a-SiO2 with an OH site density of 4.1 sites/nm², reaction O-[C4H12NSi]* + Hf(NMe2)4 → O-Hf(NMe2)3* + [C4H12NSi]NMe2 (Hf(NMe2)4 = tetrakis(dimethylamido)hafnium) at a full inhibitor layer of bis(dimethylamino)dimethylsilane (bound by SiMe2(NMe2)2 + H* → SiC4H12N* + C2H7N; 2.1 per nm²), less one molecule per cell,, 1.45 nm² surface unit cell, gas-phase pressure of 10 Pa / transition-state theory on rev-vdW-DF2//r2SCAN+rVV10 (remark: not checked against measurements; one patch of a glass that a learned potential made; the reference layer relaxed to a lower form; the slab has a lower form; with estimated vibrations) / log10 of the net rate per site in s⁻¹, ignoring competing reactions (150 °C) -17.9 / log10 of the net rate per site in s⁻¹, ignoring competing reactions (250 °C) -15.6 / log10 of the net rate per site in s⁻¹, ignoring competing reactions (350 °C) -13.9
amorphous Si3N4 with 4.3 NH2 and 4.3 NH per nm², carrying the product of Mo(PhEt)2 → Mo(PhEt)* + PhEt, reaction Mo(PhEt)* + H2 → Mo(H2)* + PhEt (with further changes of bonds, with the co-reactant's H-H bond parted), 1.16 nm² surface unit cell, gas-phase pressure of 10 Pa / transition-state theory on rev-vdW-DF2//r2SCAN+rVV10 (remark: not checked against measurements; a lower path may exist; its edge-sharing tetrahedra may be unusually reactive; one patch of a glass that a learned potential made; other bonds change too; the precursor's own reaction is doubtful; the saddle covers only part of the step; the slab has a lower form) / log10 of the net rate per site in s⁻¹, ignoring competing reactions (150 °C) -14.1 / log10 of the net rate per site in s⁻¹, ignoring competing reactions (250 °C) -10.8 / log10 of the net rate per site in s⁻¹, ignoring competing reactions (350 °C) -8.5 / log10 of the net rate per site in s⁻¹, ignoring competing reactions (450 °C) -6.8
bare C54-TiSi2(001), reaction MoO2Cl2 → MoO2Cl* + Cl* at a full inhibitor layer of ethanol (bound by EtOH → C2H5O* + H*; 5.1 per nm²), less one molecule per cell,, 1.57 nm² cell, gas at 10 Pa / transition-state theory on rev-vdW-DF2//r2SCAN+rVV10 (remark: not checked against measurements; an unconfirmed saddle; other bonds change too; the inhibitors move aside, over an unknown barrier; the product can fall back, so it assumes a further step that takes 1 s; the slab has a lower form; with estimated vibrations) / log10 of the net rate per site in s⁻¹, ignoring competing reactions (250 °C) 4.2 / log10 of the net rate per site in s⁻¹, ignoring competing reactions (400 °C) 1.3 / log10 of the net rate per site in s⁻¹, ignoring competing reactions (550 °C) -1.5
a-HfO2 with an OH site density of 6.7 sites/nm², reaction O-[C6H11]* + HfCp(NMe2)3 → O-Hf(C5H5)(NMe2)2* + [C6H11]NMe2 (HfCp(NMe2)3 = (cyclopentadienyl)tris(dimethylamido)hafnium) at a full inhibitor layer of 3-hexyne (bound by hexyne + H* → C6H11*; 2.5 per nm²), 1.19 nm² surface unit cell, gas-phase pressure of 10 Pa / transition-state theory on ωB97M-V//r2SCAN+rVV10 (remark: not checked against measurements; a higher saddle may lie on the way; an unconfirmed saddle; one patch of a glass that a learned potential made; the separated products may be too high; with estimated vibrations) / log10 of the net rate per site in s⁻¹, ignoring competing reactions (150 °C) -23.3 / log10 of the net rate per site in s⁻¹, ignoring competing reactions (250 °C) -20.2 / log10 of the net rate per site in s⁻¹, ignoring competing reactions (350 °C) -18.1
a-Ta2O5 with an OH site density of 4.7 sites/nm², reaction O-H* + MoCl5 → O-MoCl4* + HCl at a full inhibitor layer of (dimethylamino)trimethylsilane (bound by SiMe3(NMe2) + H* → SiC3H9* + C2H7N; 3.9 per nm²), less one molecule per cell,, 1.27 nm² surface unit cell, gas-phase pressure of 10 Pa / transition-state theory on optB88-vdW//r2SCAN+rVV10 (remark: not checked against measurements; a product has no bond to the surface, and might desorb; a surface atom is drawn up, over an unknown barrier; from a constrained structure, not a true saddle; one patch of a glass that a learned potential made; the slab has a lower form; the true top may be higher; with estimated vibrations) / log10 of the net rate per site in s⁻¹, ignoring competing reactions (250 °C) -7.7 / log10 of the net rate per site in s⁻¹, ignoring competing reactions (400 °C) -6.1 / log10 of the net rate per site in s⁻¹, ignoring competing reactions (550 °C) -5.0
amorphous Al2O3 with 7.2 OH per nm², carrying the product of O-H* + WCl5 → O-WCl4* + HCl, reaction WCl4* + H2 → WHCl3* + HCl, 1.11 nm² surface unit cell, gas-phase pressure of 10 Pa / transition-state theory on HSE06-D3(BJ)//r2SCAN+rVV10 (remark: not checked against measurements; one patch of a glass that a learned potential made; the precursor's own reaction is doubtful; the slab has a lower form) / log10 of the net rate per site in s⁻¹, ignoring competing reactions (150 °C) -9.8 / log10 of the net rate per site in s⁻¹, ignoring competing reactions (250 °C) -7.4 / log10 of the net rate per site in s⁻¹, ignoring competing reactions (350 °C) -5.8 / log10 of the net rate per site in s⁻¹, ignoring competing reactions (450 °C) -4.7
bare molybdenum(110), reaction MoCp2H2 → MoH(C5H5)2* + H* (MoCp2H2 = bis(cyclopentadienyl)dihydridomolybdenum) at a full inhibitor layer of acetic acid (bound by AcOH → C2H3O* + O* + ½ H2; 3.9 per nm²), less one molecule per cell,, 1.54 nm² surface unit cell, gas-phase pressure of 10 Pa / transition-state theory on rev-vdW-DF2//r2SCAN+rVV10 (remark: not checked against measurements; a higher saddle may lie on the way; an unconfirmed saddle; assumes that the H is carried off; the inhibitors move aside, over an unknown barrier; with estimated vibrations) / log10 of the net rate per site in s⁻¹, ignoring competing reactions (150 °C) 4.1 / log10 of the net rate per site in s⁻¹, ignoring competing reactions (250 °C) 3.5 / log10 of the net rate per site in s⁻¹, ignoring competing reactions (350 °C) 2.8
hydroxylated monoclinic ZrO2(-111), with 4.5 bridging OH per nm², reaction O-H* + Ru(EtCp)2 → O-Ru(EtCp)* + EtCpH (Ru(EtCp)2 = bis(ethylcyclopentadienyl)ruthenium) at a full inhibitor layer of 3-hexyne (bound by hexyne + H* → C6H11*; 3.0 per nm²), less one molecule per cell,, 1.33 nm² cell, gas at 10 Pa / transition-state theory on rev-vdW-DF2//r2SCAN+rVV10 (remark: not checked against measurements; the reference layer relaxed to a lower form; with estimated vibrations) / log10 of the net rate per site in s⁻¹, ignoring competing reactions (150 °C) -22.2 / log10 of the net rate per site in s⁻¹, ignoring competing reactions (250 °C) -17.0 / log10 of the net rate per site in s⁻¹, ignoring competing reactions (350 °C) -13.7
bare Ru(0001), reaction Ru(EtCp)(dmpd) → C14H19Ru* + H* (by C-H scission; Ru(EtCp)(dmpd) = (2,4-dimethylpentadienyl)(ethylcyclopentadienyl)ruthenium) at a full inhibitor layer of butanethiol (bound by BuSH → C4H9S* + ½ H2; 5.7 per nm²), 1.57 nm² cell, gas at 10 Pa / transition-state theory on r2SCAN+rVV10 (remark: not checked against measurements; a surface atom is drawn up, over an unknown barrier; from a constrained structure, not a true saddle; the final products' energy is unknown; with estimated vibrations) / log10 of the net rate per site in s⁻¹, ignoring competing reactions (150 °C) -55.7 / log10 of the net rate per site in s⁻¹, ignoring competing reactions (250 °C) -45.3 / log10 of the net rate per site in s⁻¹, ignoring competing reactions (350 °C) -38.2
model native oxide of W: a-WO3, 4.1 OH nm⁻², reaction O-H* + MoCl5 → O-MoCl4* + HCl at a full inhibitor layer of butanethiol (bound by BuSH + OH* → C4H9S* + H2O; 4.1 per nm²), less one molecule per cell,, 1.46 nm² surface unit cell, gas-phase pressure of 10 Pa / transition-state theory on optB88-vdW//r2SCAN+rVV10 (remark: not checked against measurements; a structure isn't fully relaxed; from a constrained structure, not a true saddle; one patch of a glass that a learned potential made; the constraint may raise the top; the true top may be higher; with estimated vibrations) / log10 of the net rate per site in s⁻¹, ignoring competing reactions (250 °C) -5.2 / log10 of the net rate per site in s⁻¹, ignoring competing reactions (400 °C) -3.4 / log10 of the net rate per site in s⁻¹, ignoring competing reactions (550 °C) -2.8
bare W(110), reaction [C6H13S]* + Mo(CO)6 → [C6H13S]Mo(CO)5* + CO at a full inhibitor layer of hexanethiol (bound by HexSH → C6H13S* + ½ H2; 6.1 per nm²), 1.48 nm² cell, gas at 10 Pa / transition-state theory on rev-vdW-DF2//r2SCAN+rVV10 (remark: not checked against measurements; a higher saddle may lie on the way; from a constrained structure, not a true saddle; other bonds change too; the separated products may be too high; the top may be a constrained point on the way into the layer; with estimated vibrations) / log10 of the net rate per site in s⁻¹, ignoring competing reactions (150 °C) -33.9 / log10 of the net rate per site in s⁻¹, ignoring competing reactions (250 °C) -27.9 / log10 of the net rate per site in s⁻¹, ignoring competing reactions (350 °C) -23.8
H-capped silicon (100)-(2×1) surface, one H on each atom of the dimers, reaction Ru(chd)(CO)3 → Ru(chd)(CO)2* + CO (Ru(chd)(CO)3 = tricarbonyl(1,3-cyclohexadiene)ruthenium), 1.18 nm² surface unit cell, gas-phase pressure of 10 Pa / transition-state theory on r2SCAN+rVV10 (remark: this method missed its lab check on sticking probabilities) / log10 of the net rate per site in s⁻¹, ignoring competing reactions (150 °C) -13.3 / log10 of the net rate per site in s⁻¹, ignoring competing reactions (250 °C) -10.8 / log10 of the net rate per site in s⁻¹, ignoring competing reactions (350 °C) -9.1 / log10 of the net rate per site in s⁻¹, ignoring competing reactions (450 °C) -7.8
bare TiN(100) surface, reaction Zr(NMe2)4 → C8H23N4Zr* + H* (by C-H scission, on the surface's metal atoms; Zr(NMe2)4 = tetrakis(dimethylamido)zirconium) at a full inhibitor layer of aniline (bound by aniline → C6H6N* + ½ H2; 4.5 per nm²), 1.78 nm² surface unit cell, gas-phase pressure of 10 Pa / transition-state theory on r2SCAN+rVV10 (remark: not checked against measurements; a higher saddle may lie on the way; an unconfirmed saddle; assumes that the H is carried off; its electronic state is in doubt; with estimated vibrations) / log10 of the net rate per site in s⁻¹, ignoring competing reactions (150 °C) -34.6 / log10 of the net rate per site in s⁻¹, ignoring competing reactions (250 °C) -29.5 / log10 of the net rate per site in s⁻¹, ignoring competing reactions (350 °C) -25.9
(2×1)-reconstructed Si0.5Ge0.5(100) with each dimer atom capped by one H, reaction Si-H* + BuSH → Si-SBu* + H2 (BuSH = butanethiol), 1.22 nm² surface unit cell, gas-phase pressure of 10 Pa / transition-state theory on rev-vdW-DF2//r2SCAN+rVV10 (remark: this method missed its lab check on sticking probabilities; one random arrangement of the alloy) / log10 of the net rate per site in s⁻¹, ignoring competing reactions (150 °C) -13.3 / log10 of the net rate per site in s⁻¹, ignoring competing reactions (250 °C) -10.9 / log10 of the net rate per site in s⁻¹, ignoring competing reactions (350 °C) -9.2 / log10 of the net rate per site in s⁻¹, ignoring competing reactions (450 °C) -8.0
Cu2O(100) with bridging OH at an areal density of 5.6/nm², standing in for copper's native oxide, reaction O-H* + Ru(tmm)(CO)3 → O-Ru(CO)3(tmm·H)* (Ru(tmm)(CO)3 = tricarbonyl(trimethylenemethane)ruthenium), 1.43 nm² surface unit cell, gas-phase pressure of 10 Pa / transition-state theory on rev-vdW-DF2//r2SCAN+rVV10 (remark: this method missed its lab check on sticking probabilities; the product can fall back, so it assumes a further step that takes 1 s; with estimated vibrations) / log10 of the net rate per site in s⁻¹, ignoring competing reactions (150 °C) -12.1 / log10 of the net rate per site in s⁻¹, ignoring competing reactions (250 °C) -12.4 / log10 of the net rate per site in s⁻¹, ignoring competing reactions (350 °C) -12.7 / log10 of the net rate per site in s⁻¹, ignoring competing reactions (450 °C) -12.8
bare platinum(111), reaction C2H5O* → C2H4O + H* at a full inhibitor layer of ethanol (bound by EtOH → C2H5O* + ½ H2; 4.2 per nm²), 1.67 nm² periodic slab model / transition-state theory on optB88-vdW//r2SCAN+rVV10 (remark: r2SCAN+rVV10 missed its lab check on layers' densities and losses; other bonds change too; the loss may only thin the layer) / log10 of the net rate per site in s⁻¹, ignoring competing reactions (150 °C) 1.4 / log10 of the net rate per site in s⁻¹, ignoring competing reactions (250 °C) 4.6 / log10 of the net rate per site in s⁻¹, ignoring competing reactions (350 °C) 6.7 / log10 of the net rate per site in s⁻¹, ignoring competing reactions (450 °C) 7.9
a-InGaZnO4 with an OH site density of 6.9 sites/nm², reaction O-[C3H9Si]* + HfCl4 → O-HfCl3* + [C3H9Si]Cl at a full inhibitor layer of (dimethylamino)trimethylsilane (bound by SiMe3(NMe2) + H* → SiC3H9* + C2H7N; 3.4 per nm²), less one molecule per cell,, 1.16 nm² surface unit cell, gas-phase pressure of 10 Pa / transition-state theory on r2SCAN+rVV10 (remark: not checked against measurements; includes a rearrangement of the surface; one patch of a glass that a learned potential made; the slab has a lower form; with estimated vibrations) / log10 of the net rate per site in s⁻¹, ignoring competing reactions (150 °C) -8.4 / log10 of the net rate per site in s⁻¹, ignoring competing reactions (250 °C) -7.0 / log10 of the net rate per site in s⁻¹, ignoring competing reactions (350 °C) -6.0